Compound; System; Method; Remark; VBM depth below vacuum [eV]
Ga2TeSe; 2D sheet, two layers, turned 180°, Se over Ga; r2SCAN+D3(BJ); doubtful; 5.04
Te2As2S; 2D sheet, two layers, turned 180°, Te over S; HSE06+D3; -; 5.05
Sb2S2Te; 2D sheet, two layers, turned 180°, S over S; LDA; -; 5.99
SrH2S2; 2D sheet; r2SCAN+rVV10; -; 5.53
nickel(IV) oxide; 2D sheet; TASK; -; 8.62
boron monoselenide; 2D sheet, two layers, parallel, Se over B; HSE06+D3; -; 6.03
Te2Se; 2D sheet, two layers, turned 180°, Te over Se; LDA; doubtful; 5.69
HfSSe; 2D sheet, two layers, parallel, Se over Hf; PBE0@PBE; doubtful; 6.56
Ca2In2S5; 2D sheet; HSE12; doubtful: the run may have ended in a false, metastable or unconverged electronic or spin state; 6.39
Po3Bi2; 2D sheet, two layers, turned 180°, Po over a deeper Po; rev-vdW-DF2; doubtful; 4.88
GaTeSiAs; sheet, two layers, parallel, Te over Te; rev-vdW-DF2; doubtful; 5.33
gallium monoselenide; 2D sheet, two layers, parallel, Se over Se; MVS; -; 6.17
Pb2Bi2S5; sheet, two layers, parallel, S over a deeper S; LDA; -; 6.21
Sb2SSe2; 2D sheet, two layers, turned 180°, Se over Se; HSE03; -; 5.51
GaAlSeS; 2D sheet, two layers, turned 180°, Se over Se; r2SCAN+D3(BJ); doubtful; 5.09
silicon monophosphide; 2D sheet, two layers, parallel, P over Si; HSE06+D3; -; 6.02
ZrSeHI; sheet, two layers, parallel, Se over H; vdW-DF-cx; doubtful; 2.83
SnAt2; 2D sheet, two layers, parallel, At over At; r2SCAN+rVV10; -; 5.40
InGaSe2; 2D sheet, two layers, turned 180°, Se over a hollow; HSE06+D3(BJ); doubtful; 5.83
SnGeTe2; 2D sheet, two layers, parallel, Sn over Te; rSCAN; doubtful; 4.86
VSe2H; 2D sheet; rVV10; -; 5.90
scandium sesquiselenide; 2D sheet, two layers, parallel, Se over Se; rev-vdW-DF2; -; 6.39
PbAt2; 2D sheet, two layers, parallel, At over Pb; r2SCAN+rVV10; -; 5.99
CaTlSCl; 2D sheet, two layers, parallel, Tl over Cl; r2SCAN+rVV10; doubtful; 7.25
SnHgSe2; 2D sheet, two layers, parallel, Se over Sn; EV93; doubtful; 3.66
NbS2H; 2D sheet; rev-vdW-DF2; -; 6.89
Po2Bi2S; 2D sheet, two layers, parallel, Po over S; HSE06+D3; -; 5.07
MgSnSi2O6; 2D sheet, two layers, parallel, Sn over Mg; r2SCAN+D3(BJ); doubtful; 2.59
silicon(IV) sulfide; 2D sheet; r2SCAN+D4; -; 6.72
PbZnSeTe; 2D sheet, two layers, turned 180°, Se over Te; v2-sregTM; doubtful; 5.44
Mg2Ga2S5; 2D sheet, two layers, parallel, S over Ga; HSE06+D3; -; 6.10